Computed values

We ran HISS on SnAuCu4 in No. 5 and found that its volume per atom is 14.5 A^3/atom.